Computed values

Ni3Zn [Pm-3m] was studied in r²SCAN, where its density equals 9.10 g/cc, its decomposition energy (negative if stable) equals 23 meV atom⁻¹, its crystal binding energy relative to isolated atoms equals 3.94 eV atom⁻¹ and its N(EF) equals 0.62 per eV per atom.

CdGeO3 ilmenite [R-3] was studied in DD-RSH-CAM with spin-orbit coupling, where its calculated band gap equals 4.5 eV.

trigonal AlNi3O6 [P-3m1] was studied in r²SCAN, where its bulk modulus B0 equals 173 GPa.

Within r²SCAN, the (011) surface of CoRu [Pmma] is found to have a vacuum work function of 4.8 eV.

Within r²SCAN, orthorhombic Pd2Y5Te2 [Cmce] is found to have a shear modulus μ of 22 GPa and a Young's modulus E of 60 GPa.

Within HSE, YCu2Te3 [C2/m] is found to have a net magnetic moment μ of 0.0 Bohr magnetons per atom.

Within r²SCAN, the (211) surface of ThB12 [Fm-3m] is found to have a vacuum work function of 4.5 eV.

Within r²SCAN, tetragonal LaCa8 [I4/mmm] is found to have a formation energy of 0.0 eV atom⁻¹.

Within the study of a defect in HSE06 (with r2SCAN+rVV10's lattice and size correction), a Zr-on-Mg substitution in tetragonal BeMgTe2 [I-42d] is found to have a HSE06 donor ionization energy of 1.22 eV and a min(ET − EV, EC − ET) for the deepest defect level in HSE06 of 1.22 eV.

Si2ON2 [Cmc21] was studied in r²SCAN, where its ε∞ (r2SCAN) equals 3.19.

a (103)-oriented tetragonal Al2SiSe surface [I-42d] was studied in r²SCAN, where its surface energy equals 0.9 J/m^2.

Within HSE, rhombohedral BiPr3O6 [R-3] (remark: 4f levels left out) is found to have a calculated Eg^dir of 3.85 eV.

The (001) surface of Sr2Rh2Cu [Immm] was studied in r²SCAN, where its surface energy equals 0.7 J/m^2.

a (112)-oriented tetragonal GaMn3 surface [I4/mmm] was studied in r²SCAN, where its surface energy equals 1.4 J/m^2.

The (102) surface of Co5SiB2 [I4/mcm] was studied in r²SCAN, where its surface energy equals 2.3 J/m^2.

a (100)-oriented cubic Y2SrO4 surface [Fd-3m] was studied in r2SCAN+rVV10, where its surface energy equals 1.3 J/m^2.

cubic Al3GaSb4 [P-43m] was studied in r2SCAN+rVV10, where its density equals 4.56 g/cc, its decomposition energy (negative if stable) equals 1 meV atom⁻¹ and its crystal binding energy relative to isolated atoms equals 3.40 eV atom⁻¹.

Within PET-MAD, on structures that it relaxed and DFT didn't, a (114)-oriented orthorhombic Ni4SiB surface [Pnma] (remark: on (114), next to B and Ni) is found to have a dissociative adsorption barrier of gas-phase N2 (MLIP, on MLIP-relaxed structures) of 1.20 eV, an activation energy for N2* dissociation (ML potential energies and geometries) of 1.91 eV, a transition-state energy for N2 dissociation (MLIP energies and geometries) of 1.20 eV and a MLIP energy of adjacent coadsorbed N2 fragments (MLIP-relaxed structures) of -0.45 eV.

monoclinic Bi4TeS5 [C2/m] was studied in G0W0@r2SCAN, where its calculated G0W0 band gap equals 1.06 eV.

CeNiSi2 [Cmcm] was studied in r2SCAN+rVV10, where its cell volume per atom equals 17 Å³ per atom.

orthorhombic Ta16Cu9O48 [Fmmm] was studied in r²SCAN, where its calculated band gap equals 0.0 eV.

tetragonal PtFe4 [I4/m] (double counting: fixed, kelvin: 600) was studied in r2SCAN+DMFT at 600 K with a fixed double counting, paramagnetic, where its paramagnetic DMFT band gap equals 0.0 eV.

Within r²SCAN, the (110) surface of PrFe4B4 [P42/n] is found to have a surface energy of 2.1 J/m^2.

Within r²SCAN, a neutral Mg vacancy in Mg2Ag5Al [Pbam] (Mg-rich) is found to have an energy of formation of 1.3 eV.

Within r²SCAN, the (211) surface of Nb2C [Pnma] is found to have a surface energy of 2.9 J/m^2.

Within r²SCAN, a (1-10)-oriented triclinic FeMn3 surface [P1] is found to have a surface energy of 1.9 J/m^2.

orthorhombic Pd3PrCa2 [Cmmm] was studied in r2SCAN+rVV10 (remark: 4f moments left out), where its net magnetic moment μ equals 0.0 Bohr magnetons per atom.

orthorhombic CuGeON [Pmc2_1] was studied in HSE, where its cell volume per atom equals 13 Å³ per atom.

Within r²SCAN, rhombohedral Co8MnHf3 [R3m] is found to have a largest atomic magnetic moment of 3.78 μB, a volume magnetization μ0M of 0.98 T, a magnitude of the spin polarization at the Fermi level of 50 % and an energetic preference for ferromagnetism over the lowest-lying alternative ordering of 25 meV per magnetic atom.

Within r²SCAN, triclinic Au15Ag40Ni [P1] is found to have a density of 12.59 g/cc, a decomposition energy (negative if stable) of 27 meV atom⁻¹, a crystal binding energy relative to isolated atoms of 3.08 eV atom⁻¹ and a N(EF) of 0.27 per eV per atom.

a (130)-oriented orthorhombic LaGeSb surface [Cmcm] was studied in RPBE, where its RPBE E_ads(N2, molecular) equals -0.26 eV.

Within GGA-PBEsol, a (20-21)-oriented hexagonal In3Sr surface [P6_3/mmc] is found to have a vacuum work function of 3.5 eV.